First-principles data

Q: What does AK13 give for monoclinic ordered SbScSe0.5S1.5Te (Cm)?
A: The electron band mass is 0.92 m_e.